Relaxed structures from a DFT study of these cases:
- a Ga vacancy with added 2 H near the interface of SiO2 on the polar faces of GaN
- a Ga vacancy near the interface of SiO2 on the polar faces of GaN

They can include metastable forms and reference structures, such as a clean host or a free molecule. Learned potentials proposed many of the starting structures, and made any amorphous part.

A periodic cell (Ga78H8N75O73Si33, charge -1), relaxed in r2SCAN:
267
Lattice="11.4786 0 0 -0.4415 11.4701 0 0.483 -0.349 25.1699" pbc="T T T"
N 2.292 8.863 0.422
N 8.451 7.218 0.499
N 4.585 11.127 0.592
N 9.371 4.196 0.686
N 6.241 4.894 0.732
N 3.212 5.746 0.705
N 0.106 6.493 0.704
N 5.402 8.024 0.674
N 1.876 0.476 0.834
N 0.998 3.482 0.839
N 10.699 9.578 0.811
N 7.714 10.368 0.825
N 10.304 1.203 0.894
N 7.189 1.94 0.881
N 4.1 2.739 0.952
Ga 4.062 9.36 1.212
Ga 3.707 0.899 1.341
Ga 8.006 5.446 1.263
Ga 1.868 7.074 1.258
Ga 10.244 7.75 1.252
Ga 7.19 8.563 1.32
Ga 1.016 10.104 1.313
Ga 6.752 0.129 1.376
Ga 8.967 2.446 1.433
Ga 2.751 4.009 1.432
Ga 11.111 4.754 1.36
Ga 4.988 6.215 1.365
Ga 0.553 1.718 1.498
Ga 5.87 3.199 1.517
Ga 9.444 10.902 1.488
N 8.048 5.507 3.242
N 1.883 7.058 3.233
N 10.238 7.789 3.233
N 4.077 9.332 3.204
N 6.742 0.136 3.326
N 3.662 0.908 3.315
N 11.134 4.737 3.312
N 4.975 6.266 3.3
N 7.179 8.549 3.262
N 1.004 10.085 3.268
N 0.569 1.691 3.412
N 8.94 2.451 3.379
N 5.856 3.201 3.425
N 2.752 3.99 3.359
N 9.405 10.859 3.404
Ga 3.202 5.784 3.941
Ga 0.104 6.537 3.907
Ga 8.493 7.273 3.938
Ga 5.405 8.062 3.915
Ga 2.33 8.828 3.916
Ga 10.725 9.552 3.949
Ga 4.533 11.101 3.942
Ga 1.898 0.39 3.963
Ga 10.274 1.18 4.027
Ga 7.179 1.912 4.009
Ga 4.071 2.695 4
Ga 0.986 3.487 3.999
Ga 9.362 4.254 3.966
Ga 6.307 5.007 3.974
Ga 7.621 10.327 3.971
N 1.881 0.391 5.911
N 7.163 1.927 5.939
N 4.066 2.708 5.946
N 0.987 3.472 5.926
N 9.359 4.254 5.911
N 6.296 5.008 5.913
N 3.215 5.773 5.881
N 0.115 6.533 5.872
N 8.49 7.281 5.882
N 5.41 8.062 5.875
N 2.327 8.838 5.868
N 10.727 9.565 5.895
N 7.617 10.337 5.905
N 4.533 11.117 5.893
N 10.273 1.171 5.965
Ga 8.928 2.461 6.544
Ga 11.136 4.743 6.535
Ga 4.977 6.286 6.54
Ga 1.895 7.048 6.505
Ga 4.096 9.333 6.508
Ga 6.746 0.134 6.57
Ga 3.639 0.907 6.554
Ga 0.579 1.68 6.57
Ga 5.85 3.226 6.562
Ga 2.739 4.008 6.562
Ga 8.04 5.525 6.6
Ga 10.244 7.797 6.551
Ga 7.176 8.558 6.619
Ga 0.996 10.088 6.572
Ga 9.388 10.823 6.558
N 1.928 7.048 8.43
N 6.755 0.145 8.518
N 3.625 0.922 8.501
N 0.595 1.675 8.522
N 8.916 2.463 8.467
N 5.838 3.222 8.507
N 2.711 4.024 8.501
N 11.137 4.72 8.474
N 4.969 6.183 8.493
N 10.252 7.792 8.496
N 7.191 8.568 8.502
N 4.047 9.415 8.46
N 1.007 10.094 8.542
N 9.42 10.825 8.498
N 8.022 5.51 8.558
H 5.313 7.081 8.846
H 4.84 8.838 8.763
Ga 10.253 1.171 9.024
Ga 0.146 6.53 9.005
Ga 7.164 1.94 9.138
Ga 4.04 2.74 9.073
Ga 9.365 4.234 9.135
Ga 4.541 11.178 9.137
Ga 1.893 0.398 9.225
Ga 0.968 3.463 9.191
Ga 3.2 5.782 9.21
Ga 8.424 7.328 9.201
Ga 2.319 8.795 9.15
Ga 10.725 9.546 9.195
Ga 7.634 10.277 9.165
Ga 6.279 4.964 9.268
N 10.224 1.182 10.901
N 0.226 6.523 10.871
N 3.981 2.756 10.958
N 7.123 1.947 11.088
N 9.353 4.209 11.07
N 3.232 5.762 11.125
N 2.386 8.8 11.073
N 7.732 10.352 11.119
N 4.531 11.136 11.101
N 0.896 3.427 11.209
N 8.502 7.272 11.191
N 10.794 9.493 11.239
N 1.923 0.404 11.281
N 6.213 4.949 11.27
Ga 4.173 9.289 11.51
Ga 11.104 4.843 11.607
Ga 10.336 7.605 11.642
N 5.474 8.044 11.57
Ga 6.796 0.136 11.695
Ga 3.749 1.032 11.727
Ga 0.425 1.568 11.704
Ga 8.917 2.419 11.67
Ga 5.72 3.116 11.733
Ga 9.518 10.895 11.676
Ga 2.714 4.001 11.808
Ga 8.015 5.46 11.777
Ga 1.902 7.01 11.786
Ga 7.241 8.609 11.941
Ga 1.108 10.022 11.9
Ga 4.922 6.287 12.034
O 10.658 6.01 13.074
O 10.95 0.325 13.196
O 4.884 2.044 13.214
H 2.686 3.929 13.333
H 1.685 6.952 13.295
O 8.976 2.044 13.446
O 6.683 -0.142 13.452
O 8.198 5.29 13.571
O 7.568 9.004 13.719
O 1.491 9.756 13.652
O 4.766 6.175 13.878
Si 9.837 0.96 14.266
Si 9.619 5.573 14.251
Si 7.119 10.39 14.419
Si 4.971 2.425 14.812
O 8.497 11.201 14.828
O 6.097 3.61 14.885
O 3.209 8.065 14.898
Si 2.409 9.472 14.928
O 10.14 4.268 15.032
O 3.553 10.635 14.968
Si 3.921 6.634 15.162
O 3.531 2.947 15.334
O 9.627 6.836 15.272
O 2.749 5.516 15.434
O 10.61 1.692 15.484
O 0.989 3.494 15.733
O 6.12 10.244 15.712
O 5.421 1.198 15.754
Si 10.901 3.209 15.972
Si 2.497 4.016 15.971
O 7.373 5.84 16.041
Si 4.751 11.073 15.972
Si 6.794 4.307 16.169
O 1.544 9.525 16.288
Si 8.526 6.941 16.435
O 4.777 6.781 16.581
O 7.92 3.296 16.733
O 8.187 8.516 16.673
O 10.506 9.865 16.861
O 5.636 4.431 17.307
O 10.365 3.332 17.518
Si 0.506 9.577 17.494
Si 9.025 9.645 17.491
O 4.247 10.794 17.489
O 2.665 4.036 17.56
O 8.118 10.971 17.7
Si 5.279 5.917 17.875
O 9.125 6.457 17.864
Si 8.83 3.196 18.077
O 0.526 8.161 18.307
O 0.934 10.784 18.513
O 6.611 6.417 18.706
O 8.57 1.814 18.859
Si 2.759 4.839 18.938
O 4.081 5.783 18.949
Si 4.878 -0.181 19.015
Si 8.012 0.308 19.009
O 9.375 9.181 19.013
O 8.373 4.36 19.122
Si 8.15 5.968 19.066
O 6.421 0.266 19.162
O 1.468 5.788 19.179
O 3.994 1.161 19.268
Si 1.005 7.284 19.585
Si 1.2 -0.155 20.042
O 2.883 3.654 20.009
O 4.019 10.049 20.004
O 2.289 8.022 20.233
O 1.654 1.38 20.282
Si 3.128 2.089 20.289
Si 9.44 10.095 20.355
O 8.147 11.059 20.354
O 10.693 11.108 20.447
O 8.616 6.632 20.456
O 11.254 7.112 20.651
Si 2.87 9.362 20.934
O 1.661 10.431 21.043
Si 9.794 7.36 21.297
O 9.524 8.95 21.478
O 3.973 2.176 21.66
O 5.348 0.025 22.331
O 3.245 8.928 22.461
Si 4.84 1.466 22.801
O 9.672 6.753 22.822
O 5.735 8.956 23.389
O 4.913 4.461 23.498
O 11.061 4.589 23.524
O 2.323 5.05 23.545
O 1.117 7.652 23.493
O 6.055 2.233 23.561
O 9.778 2.231 23.599
O 8.36 4.411 23.611
O 6.978 6.566 23.642
O 1.118 1.195 23.711
O 7.786 -0.246 23.782
O 4.281 6.905 23.783
O 8.326 8.642 23.807
Si 2.283 8.707 23.771
Ga 5.6 10.692 23.779
O 9.911 10.661 23.805
O 3.697 1.037 23.94
Ga 0.755 5.902 23.918
Si 8.532 7.057 23.932
O 1.639 10.207 23.855
Si 9.788 3.77 24.033
Ga 6.601 4.004 23.959
Ga 10.854 0.9 24.096
Si 3.773 5.382 24.08
Si 5.736 7.558 24.076
Si 2.307 0.285 24.247
Si 8.446 10.175 24.228
H 7.644 1.561 25.025
H 1.489 3.08 24.986
H 11.126 9.348 24.965
H 4.659 2.418 25.108

A periodic cell (Ga78H8N75O73Si33, net moment 1 μB), relaxed in r2SCAN:
267
Lattice="11.4786 0 0 -0.4415 11.4701 0 0.483 -0.349 25.1699" pbc="T T T"
N 2.296 8.856 0.425
N 8.454 7.21 0.502
N 4.588 11.12 0.592
N 9.375 4.189 0.689
N 6.243 4.888 0.735
N 3.216 5.74 0.706
N 0.11 6.487 0.705
N 5.405 8.018 0.675
N 1.881 0.468 0.839
N 1.002 3.474 0.839
N 10.704 9.57 0.816
N 7.716 10.362 0.834
N 10.308 1.196 0.897
N 7.192 1.932 0.886
N 4.103 2.728 0.955
Ga 10.248 7.743 1.245
Ga 4.066 9.355 1.208
Ga 3.712 0.888 1.343
Ga 8.009 5.439 1.256
Ga 1.872 7.07 1.254
Ga 7.192 8.556 1.315
Ga 1.023 10.096 1.312
Ga 6.751 0.121 1.375
Ga 8.971 2.438 1.429
Ga 2.755 4.001 1.424
Ga 11.115 4.746 1.354
Ga 4.991 6.21 1.36
Ga 0.557 1.71 1.494
Ga 5.873 3.191 1.513
Ga 9.45 10.896 1.484
N 8.053 5.499 3.243
N 1.887 7.053 3.236
N 10.243 7.781 3.234
N 4.082 9.324 3.206
N 6.743 0.128 3.332
N 3.671 0.894 3.322
N 11.138 4.728 3.312
N 4.978 6.26 3.302
N 7.181 8.542 3.268
N 1.014 10.074 3.273
N 0.575 1.682 3.414
N 8.944 2.442 3.382
N 5.86 3.193 3.426
N 2.756 3.978 3.356
N 9.412 10.851 3.407
Ga 3.201 5.773 3.926
Ga 0.111 6.529 3.895
Ga 8.499 7.264 3.92
Ga 5.401 8.058 3.908
Ga 2.343 8.821 3.926
Ga 10.735 9.545 3.941
Ga 1.905 0.38 3.959
Ga 10.28 1.174 4.019
Ga 7.182 1.904 4.002
Ga 4.075 2.683 3.993
Ga 0.991 3.478 3.99
Ga 9.367 4.245 3.957
Ga 6.31 4.998 3.962
Ga 7.628 10.324 3.954
Ga 4.536 11.082 3.956
N 1.889 0.38 5.913
N 7.168 1.919 5.94
N 4.07 2.696 5.945
N 0.988 3.462 5.923
N 9.362 4.248 5.911
N 6.302 4.998 5.909
N 3.211 5.758 5.871
N 0.115 6.524 5.87
N 8.497 7.274 5.884
N 5.412 8.05 5.882
N 2.347 8.827 5.883
N 10.737 9.557 5.896
N 7.628 10.33 5.906
N 4.542 11.09 5.913
N 10.278 1.163 5.967
Ga 8.932 2.453 6.534
Ga 5.851 3.217 6.55
Ga 2.742 3.993 6.548
Ga 11.14 4.733 6.525
Ga 4.97 6.264 6.509
Ga 1.899 7.041 6.491
Ga 10.258 7.791 6.53
Ga 7.168 8.549 6.527
Ga 9.403 10.818 6.542
Ga 6.748 0.129 6.559
Ga 3.649 0.89 6.551
Ga 0.589 1.67 6.559
Ga 8.044 5.513 6.584
Ga 4.109 9.312 6.621
Ga 1.012 10.077 6.568
N 1.917 7.041 8.421
N 6.763 0.151 8.518
N 3.638 0.92 8.501
N 0.601 1.667 8.518
N 8.916 2.455 8.465
N 5.839 3.241 8.503
N 2.71 4.013 8.494
N 11.134 4.713 8.472
N 4.957 6.204 8.474
N 10.25 7.794 8.492
N 7.373 8.613 8.457
N 4.09 9.352 8.539
N 0.994 10.089 8.545
N 9.427 10.815 8.497
N 8.025 5.507 8.559
H 5.109 7.187 8.717
Ga 10.266 1.177 9.014
Ga 0.156 6.517 8.998
Ga 7.156 1.952 9.13
Ga 4.043 2.731 9.061
Ga 9.37 4.216 9.129
Ga 2.356 8.799 9.109
Ga 4.539 11.11 9.091
Ga 1.909 0.388 9.21
Ga 0.971 3.455 9.178
Ga 6.268 4.986 9.249
Ga 3.184 5.771 9.18
Ga 8.509 7.259 9.226
Ga 10.739 9.542 9.206
Ga 7.658 10.373 9.186
H 5.662 7.912 10.432
N 10.236 1.182 10.894
N 3.987 2.756 10.949
N 0.232 6.513 10.864
N 7.13 1.95 11.082
N 9.357 4.205 11.07
N 3.241 5.764 11.105
N 2.373 8.785 11.069
N 7.744 10.361 11.133
N 4.548 11.151 11.092
N 0.903 3.427 11.207
N 8.515 7.266 11.198
N 1.931 0.398 11.277
N 6.217 4.951 11.264
N 10.795 9.482 11.252
N 5.526 8.027 11.442
Ga 4.134 9.334 11.357
Ga 11.108 4.838 11.606
Ga 6.796 0.154 11.71
Ga 3.75 1.033 11.721
Ga 0.441 1.569 11.697
Ga 8.924 2.412 11.668
Ga 5.722 3.105 11.729
Ga 10.366 7.591 11.676
Ga 9.549 10.908 11.687
Ga 2.718 3.991 11.793
Ga 8.021 5.44 11.783
Ga 1.903 7.001 11.782
Ga 1.11 10.024 11.909
Ga 4.905 6.21 12.036
Ga 7.34 8.632 11.972
O 10.638 6.041 13.06
O 10.954 0.324 13.195
O 4.896 2.047 13.208
H 2.732 3.961 13.32
H 1.694 6.931 13.291
O 8.951 2.011 13.437
O 6.662 -0.171 13.452
O 8.189 5.308 13.573
O 1.477 9.761 13.658
O 4.803 6.322 13.849
O 7.477 8.959 13.75
Si 9.831 0.948 14.265
Si 9.613 5.586 14.253
Si 7.092 10.381 14.441
Si 4.968 2.434 14.81
O 8.498 11.165 14.796
O 6.073 3.641 14.876
O 3.18 8.084 14.915
Si 2.393 9.499 14.942
O 10.149 4.262 14.983
O 3.548 10.653 14.963
Si 3.925 6.671 15.161
O 3.518 2.932 15.322
O 9.628 6.841 15.277
O 2.794 5.503 15.367
O 10.602 1.695 15.472
O 5.433 1.21 15.747
O 0.989 3.51 15.712
O 6.103 10.253 15.732
Si 10.901 3.216 15.954
Si 2.501 4.024 15.953
O 7.373 5.85 16.035
Si 4.734 11.091 15.985
Si 6.785 4.321 16.169
O 1.534 9.569 16.298
Si 8.524 6.952 16.442
O 4.779 6.794 16.573
O 7.912 3.302 16.712
O 8.186 8.527 16.666
O 10.499 9.879 16.859
O 5.63 4.446 17.305
O 10.355 3.352 17.49
O 2.663 4.081 17.538
Si 0.496 9.599 17.507
Si 9.022 9.656 17.496
O 4.221 10.817 17.493
O 8.108 10.978 17.69
Si 5.276 5.931 17.877
O 9.124 6.47 17.867
Si 8.822 3.205 18.06
O 0.524 8.175 18.302
O 0.914 10.803 18.529
O 6.611 6.432 18.698
O 8.572 1.821 18.838
Si 2.753 4.859 18.934
O 4.076 5.803 18.946
Si 4.87 -0.167 19.024
Si 8.005 0.318 19.001
O 9.374 9.194 19.015
O 6.414 0.281 19.148
O 8.361 4.366 19.102
Si 8.146 5.975 19.067
O 1.461 5.804 19.177
O 3.985 1.172 19.279
Si 0.999 7.3 19.586
O 2.879 3.662 19.991
O 4.019 10.057 20.005
Si 1.19 -0.141 20.062
O 2.282 8.037 20.233
O 1.644 1.395 20.297
Si 3.119 2.101 20.298
O 8.14 11.073 20.346
Si 9.43 10.105 20.363
O 8.612 6.63 20.459
O 10.687 11.113 20.475
O 11.245 7.132 20.648
Si 2.869 9.373 20.937
O 1.665 10.447 21.053
Si 9.786 7.367 21.299
O 9.498 8.954 21.481
O 3.963 2.192 21.67
O 5.353 0.034 22.321
O 3.247 8.933 22.462
Si 4.837 1.47 22.801
O 9.673 6.753 22.821
O 5.735 8.955 23.39
O 4.919 4.465 23.496
O 11.064 4.583 23.528
O 2.326 5.04 23.547
O 1.123 7.644 23.494
O 6.051 2.232 23.568
O 9.776 2.224 23.605
O 8.364 4.412 23.62
O 6.977 6.56 23.642
O 1.121 1.19 23.719
O 7.788 -0.249 23.79
O 4.278 6.906 23.787
O 8.321 8.634 23.82
Si 2.287 8.701 23.77
Ga 5.601 10.694 23.769
O 9.913 10.651 23.815
O 3.701 1.024 23.942
Ga 0.76 5.896 23.914
Si 8.531 7.049 23.931
O 1.634 10.198 23.864
Si 9.791 3.764 24.034
Ga 6.604 4.002 23.956
Ga 10.856 0.893 24.093
Si 3.775 5.379 24.078
Si 5.737 7.556 24.073
Si 2.309 0.276 24.249
Si 8.446 10.169 24.233
H 7.647 1.552 25.029
H 1.491 3.07 24.985
H 11.134 9.343 24.969
H 4.666 2.402 25.11

A periodic cell (Ga78H8N75O73Si33, charge +1), relaxed in r2SCAN:
267
Lattice="11.4786 0 0 -0.4415 11.4701 0 0.483 -0.349 25.1699" pbc="T T T"
N 2.294 8.854 0.425
N 8.452 7.207 0.502
N 4.588 11.119 0.59
N 9.374 4.188 0.693
N 6.242 4.888 0.736
N 3.215 5.74 0.706
N 0.107 6.486 0.704
N 5.404 8.016 0.672
N 1.88 0.466 0.84
N 1 3.474 0.84
N 10.701 9.567 0.819
N 7.716 10.36 0.835
N 10.308 1.193 0.898
N 7.191 1.932 0.885
N 4.101 2.728 0.953
Ga 1.869 7.068 1.244
Ga 10.243 7.74 1.24
Ga 4.065 9.353 1.196
Ga 3.711 0.887 1.33
Ga 11.114 4.746 1.348
Ga 8.008 5.438 1.252
Ga 7.191 8.554 1.306
Ga 1.02 10.094 1.303
Ga 6.753 0.12 1.366
Ga 8.971 2.436 1.424
Ga 2.753 4.001 1.419
Ga 4.989 6.209 1.355
Ga 0.556 1.708 1.489
Ga 5.872 3.19 1.507
Ga 9.448 10.895 1.482
N 8.052 5.499 3.246
N 1.884 7.05 3.234
N 10.239 7.78 3.237
N 4.082 9.323 3.203
N 6.746 0.127 3.328
N 3.669 0.895 3.319
N 11.138 4.727 3.313
N 4.976 6.259 3.302
N 7.181 8.54 3.265
N 1.011 10.074 3.272
N 0.575 1.68 3.415
N 8.945 2.442 3.382
N 5.859 3.192 3.425
N 2.756 3.978 3.356
N 9.411 10.849 3.41
Ga 3.2 5.772 3.921
Ga 0.107 6.527 3.891
Ga 8.494 7.265 3.923
Ga 5.404 8.057 3.899
Ga 2.34 8.818 3.91
Ga 10.733 9.542 3.938
Ga 4.539 11.085 3.939
Ga 1.906 0.379 3.953
Ga 10.28 1.173 4.016
Ga 7.183 1.903 3.996
Ga 4.075 2.682 3.987
Ga 0.99 3.477 3.986
Ga 9.366 4.244 3.953
Ga 6.31 4.996 3.957
Ga 7.626 10.32 3.954
N 1.889 0.38 5.913
N 7.167 1.922 5.938
N 4.069 2.698 5.945
N 0.987 3.463 5.923
N 9.36 4.25 5.91
N 6.298 5.001 5.908
N 3.207 5.761 5.872
N 0.111 6.525 5.873
N 8.489 7.277 5.891
N 5.412 8.055 5.878
N 2.338 8.827 5.874
N 10.737 9.556 5.898
N 7.626 10.328 5.908
N 4.543 11.101 5.902
N 10.278 1.164 5.967
Ga 3.647 0.893 6.546
Ga 8.931 2.455 6.532
Ga 5.851 3.218 6.547
Ga 2.739 3.994 6.548
Ga 11.137 4.733 6.523
Ga 4.968 6.268 6.508
Ga 1.892 7.042 6.489
Ga 10.25 7.793 6.536
Ga 9.4 10.819 6.543
Ga 6.751 0.133 6.556
Ga 0.587 1.671 6.559
Ga 8.041 5.513 6.587
Ga 7.167 8.557 6.58
Ga 4.104 9.323 6.57
Ga 1.009 10.08 6.567
N 1.913 7.039 8.423
N 6.771 0.145 8.518
N 3.64 0.914 8.5
N 0.608 1.665 8.518
N 8.921 2.455 8.463
N 5.842 3.233 8.501
N 2.712 4.012 8.495
N 11.137 4.709 8.471
N 4.958 6.202 8.472
N 10.242 7.79 8.496
N 7.284 8.587 8.49
N 4.033 9.409 8.483
N 1.003 10.087 8.549
N 9.44 10.815 8.497
N 8.025 5.505 8.558
H 5.187 7.166 8.723
Ga 10.268 1.174 9.018
Ga 0.15 6.508 9.005
Ga 7.166 1.947 9.134
Ga 4.052 2.731 9.068
Ga 9.37 4.217 9.133
Ga 2.348 8.781 9.137
Ga 4.558 11.125 9.115
Ga 1.912 0.391 9.229
Ga 0.974 3.452 9.19
Ga 3.192 5.769 9.189
Ga 8.466 7.28 9.222
Ga 10.735 9.532 9.217
Ga 7.658 10.321 9.177
Ga 6.273 4.977 9.251
H 5.655 7.968 10.439
N 10.238 1.186 10.894
N 0.235 6.516 10.866
N 3.989 2.761 10.95
N 7.13 1.952 11.083
N 9.359 4.207 11.069
N 3.24 5.769 11.107
N 2.383 8.789 11.084
N 7.75 10.359 11.131
N 4.548 11.154 11.101
N 0.903 3.428 11.213
N 8.513 7.268 11.195
N 1.935 0.403 11.283
N 6.217 4.952 11.259
N 10.796 9.481 11.253
N 5.517 8.044 11.454
Ga 4.127 9.354 11.453
Ga 11.106 4.841 11.616
Ga 6.81 0.156 11.715
Ga 3.754 1.046 11.747
Ga 0.436 1.568 11.719
Ga 8.926 2.416 11.671
Ga 5.724 3.109 11.738
Ga 10.36 7.587 11.686
Ga 9.547 10.913 11.689
Ga 2.717 3.995 11.801
Ga 8.021 5.447 11.784
Ga 1.9 7 11.796
Ga 1.103 10.031 11.921
Ga 4.91 6.219 12.037
Ga 7.343 8.635 11.98
O 10.631 6.051 13.056
O 10.966 0.337 13.19
O 4.892 2.039 13.207
H 2.74 3.965 13.325
H 1.683 6.929 13.303
O 8.945 2.001 13.433
O 6.213 11.268 13.446
O 8.188 5.306 13.569
O 1.49 9.766 13.657
O 4.809 6.321 13.844
O 7.484 8.945 13.757
Si 9.835 0.948 14.267
Si 9.609 5.587 14.256
Si 7.097 10.369 14.447
Si 4.969 2.433 14.816
O 8.507 11.156 14.778
O 6.075 3.639 14.867
O 3.186 8.082 14.895
Si 2.402 9.498 14.948
O 10.156 4.256 14.961
O 3.56 10.649 14.96
Si 3.93 6.67 15.16
O 3.518 2.931 15.32
O 9.631 6.839 15.278
O 2.801 5.501 15.359
O 10.602 1.696 15.47
O 5.44 1.207 15.743
O 0.991 3.511 15.699
O 6.111 10.253 15.738
Si 10.904 3.219 15.949
Si 2.502 4.025 15.954
O 7.376 5.851 16.028
Si 4.74 11.09 15.99
Si 6.786 4.322 16.163
O 1.543 9.566 16.3
Si 8.525 6.953 16.445
O 4.783 6.801 16.567
O 7.913 3.304 16.705
O 8.192 8.529 16.663
O 10.506 9.875 16.855
O 5.625 4.449 17.293
O 10.355 3.363 17.481
O 2.653 4.087 17.537
Si 0.5 9.594 17.509
Si 9.03 9.654 17.496
O 4.221 10.818 17.494
O 8.118 10.978 17.685
Si 5.277 5.934 17.873
O 9.125 6.471 17.867
Si 8.823 3.207 18.054
O 0.529 8.168 18.298
O 0.917 10.795 18.533
O 6.612 6.431 18.693
O 8.579 1.822 18.829
Si 2.754 4.863 18.934
O 4.074 5.81 18.938
Si 4.876 -0.167 19.026
Si 8.013 0.32 18.995
O 9.383 9.195 19.015
O 6.421 0.282 19.14
O 8.36 4.365 19.099
Si 8.146 5.974 19.066
O 1.464 5.804 19.191
O 3.99 1.17 19.286
Si 0.998 7.302 19.588
O 2.893 3.665 19.988
O 4.03 10.057 20.008
Si 1.193 -0.137 20.062
O 2.276 8.048 20.239
O 1.638 1.404 20.284
Si 3.116 2.103 20.294
O 8.146 11.078 20.342
Si 9.432 10.106 20.364
O 8.609 6.627 20.46
O 10.694 11.105 20.486
O 11.243 7.139 20.649
Si 2.872 9.381 20.935
O 1.682 10.469 21.059
Si 9.782 7.369 21.295
O 9.486 8.953 21.484
O 3.945 2.188 21.678
O 5.37 0.043 22.313
O 3.248 8.944 22.466
Si 4.83 1.47 22.797
O 9.676 6.753 22.821
O 5.733 8.954 23.389
O 4.918 4.462 23.496
O 11.066 4.573 23.532
O 1.123 7.639 23.492
O 6.041 2.236 23.571
O 9.765 2.218 23.616
O 8.366 4.416 23.623
O 2.322 5.033 23.553
O 6.975 6.554 23.641
O 1.121 1.193 23.725
O 7.789 -0.249 23.797
O 4.276 6.903 23.784
O 8.314 8.629 23.826
Si 2.282 8.701 23.763
O 9.916 10.645 23.82
Ga 5.603 10.692 23.761
O 3.708 1 23.942
Ga 6.606 4.009 23.95
Ga 0.755 5.893 23.904
Si 8.531 7.043 23.926
O 1.617 10.191 23.871
Si 9.79 3.76 24.034
Ga 10.855 0.889 24.087
Si 3.772 5.377 24.074
Si 5.736 7.552 24.067
Si 2.305 0.27 24.245
Si 8.447 10.165 24.231
H 7.65 1.553 25.028
H 1.49 3.07 24.986
H 11.129 9.341 24.972
H 4.668 2.406 25.107
